DFT results

NaLiMnSe2 in P3m1 by r2SCAN => calculated minimum direct band gap 2.51 eV